formula  symmetry  theory  mean atomic volume [A^3/atom]
PaPuCl5  P21/m  r²SCAN+rVV10  25.9
CsMg4Pb2  R-3m  r2SCAN  31.9
C<sub>7</sub>H<sub>7</sub>ClCuNO<sub>2</sub>  P2<sub>1</sub>/c  r²SCAN+rVV10  9.9
Y<sub>3</sub>AlS  Pnma  r²SCAN+rVV10  25.2
Ba<sub>2</sub>YAg<sub>3</sub>Bi<sub>4</sub>  P-4m2  r²SCAN+rVV10  30.7
Y<sub>2</sub>BiAs  R-3m  r²SCAN+rVV10  27.6
Li<sub>2</sub>SrNpBr<sub>8</sub>  P-1  r²SCAN+rVV10  31.8
Rb3Li2UBr9  P-3m1  r²SCAN+U  33.8